Calculated properties

According to PBE+D3(BJ), ordered InSe0.5S0.5 [R3m] has a hole mass (harmonic mean over directions) of 0.214 m_e. According to mBJ, InBiF4 [P21] has a hole mass (harmonic mean over directions) of 2.056 m_e. At the PBE+D3 level, Ga2AlAs3 [Pm] shows a hole mass (harmonic mean over directions) of 0.131 m_e. At the PBE+D3(BJ) level, PbCdSe2 [Pmn2_1] shows a hole mass (harmonic mean over directions) of 0.364 m_e. At the DFT-LDA level, PbGePBr [Pmn2_1] shows a hole mass (harmonic mean over directions) of 0.377 m_e. According to DFT (PBEsol), Au2SbAsO8 [C2] has a hole mass (harmonic mean over directions) of 2.175 m_e. According to DFT-LDA, WMoS3Se [Cm] has a hole mass (harmonic mean over directions) of 0.750 m_e. At the DFT (PBE) level, La3ScCo4Te4 [P-43m] shows a hole mass (harmonic mean over directions) of 1.663 m_e. At the PBE+D3(BJ) level, a sheet of Sb2Te3 [R-3m] (1 layer) shows a hole mass (harmonic mean over directions) of 0.217 m_e. At the DFT (PBEsol) level, GaSc3B2N6 [Cm] shows a hole mass (harmonic mean over directions) of 1.252 m_e. According to DFT-LDA, BaSrScTaO6 [F-43m] (remark: doubtful) has a hole mass (harmonic mean over directions) of 1.212 m_e. At the DFT (PBE) level, Ga4AlAs4Sb [Cm] shows a hole mass (harmonic mean over directions) of 0.109 m_e. At the DFT (PBE) level, a sheet of V2MoO8 shows a hole mass (harmonic mean over directions) of 6.018 m_e. According to DFT (PBE), Cu3AgBr4 [P-43m] has a hole mass (harmonic mean over directions) of 0.461 m_e, a shear modulus (Hill average) of 9.30 GPa, a Young's modulus (Hill average) of 25.84 GPa, a highest zone-centre vibration of the computed cell of 147.6 cm⁻¹, an energy of mixing from AgBr and CuBr in the F-43m structure of 8.514 meV/atom and a Poisson's ratio (Hill average) of 0.390. At the DFT (PBE) level, Bi2VSbO8 [P-1] (remark: doubtful) shows a hole mass (harmonic mean over directions) of 2.386 m_e. According to r2SCAN+D3(BJ), ordered Sc0.5In0.5N [P3m1] (remark: doubtful) has a hole mass (harmonic mean over directions) of 0.590 m_e. At the DFT-LDA level, ZnCdAl4O8 [F-43m] shows a hole mass (harmonic mean over directions) of 0.875 m_e, a shear modulus (Hill average) of 81.78 GPa, a Young's modulus (Hill average) of 215.8 GPa, a highest zone-centre vibration of the computed cell of 847.2 cm⁻¹, an energy of mixing from ZnAl2O4 and CdAl2O4 in the Fd-3m structure of 17.53 meV/atom and a Poisson's ratio (Hill average) of 0.319. At the DFT (PBE) level, NaAg3I4 [P-43m] shows a hole mass (harmonic mean over directions) of 0.593 m_e, a shear modulus (Hill average) of 3.92 GPa, a Young's modulus (Hill average) of 11.07 GPa, a highest zone-centre vibration of the computed cell of 144.3 cm⁻¹ and an energy of mixing from AgI and NaI in the F-43m structure of 5.033 meV/atom. At the revPBE level, ordered Hf0.75Zr0.25O2 [P1] shows a hole mass (harmonic mean over directions) of 2.342 m_e. At the DFT-LDA level, Cd2Sn2AsP3 [C2] (remark: doubtful: the gap is so narrow that the bands may be inverted) shows a hole mass (harmonic mean over directions) of 0.065 m_e. According to DFT (PBE), Sc3InGa2N6 [R3] has a hole mass (harmonic mean over directions) of 2.229 m_e, a shear modulus (Hill average) of 56.14 GPa, a Young's modulus (Hill average) of 148.6 GPa, a highest zone-centre vibration of the computed cell of 620.1 cm⁻¹, an energy of mixing from ScInN2 and ScGaN2 in the P3m1 structure of -7.723 meV/atom and a Poisson's ratio (Hill average) of 0.324. At the r2SCAN+D3(BJ) level, a sheet of W4SSe7 [Cm] (1 layer) shows a hole mass (harmonic mean over directions) of 0.419 m_e. According to DFT-LDA, BaSeS [Cc] (remark: doubtful) has a hole mass (harmonic mean over directions) of 1.261 m_e. According to DFT (PBE), TaVNb2O10 [P1] (remark: doubtful) has a hole mass (harmonic mean over directions) of 2.090 m_e. At the GLLB-SC level, an ultrathin sheet of δ-GaSe [P6_3mc] (1 layer) shows a hole mass (harmonic mean over directions) of 2.933 m_e. At the DFT-LDA level, an ultrathin sheet of orthorhombic GeS [Pnma] (2 layers) shows a hole mass (harmonic mean over directions) of 1.430 m_e. At the DFT (PBEsol) level, K4I3Cl [Im-3m] shows a hole mass (harmonic mean over directions) of 0.742 m_e, a shear modulus (Hill average) of 7.90 GPa, a Young's modulus (Hill average) of 20.30 GPa, an elastic constant C11 of 37.49 GPa, an elastic constant C12 of 4.81 GPa and an elastic constant C44 of 4.63 GPa. According to DFT (PBE), beta-quartz GeO2 (remark: doubtful) has a hole mass (harmonic mean over directions) of 3.574 m_e. According to rev-vdW-DF2, ordered GeSe0.25S0.75 [R3m] has a hole mass (harmonic mean over directions) of 0.214 m_e, a shear modulus (Hill average) of 25.93 GPa, a Young's modulus (Hill average) of 64.52 GPa, an elastic constant C11 of 99.61 GPa, an elastic constant C12 of 28.96 GPa and an elastic constant C13 of 28.72 GPa. At the LDA (VWN) level, an ultrathin sheet of beta-ZrNCl (1 layer) shows a hole mass (harmonic mean over directions) of 3.539 m_e. According to DFT (PBEsol), YScTa2O8 [P2] (remark: doubtful) has a hole mass (harmonic mean over directions) of 2.861 m_e. At the DFT (PBEsol) level, SnHf2GeO8 [P2] (remark: doubtful) shows a hole mass (harmonic mean over directions) of 1.833 m_e.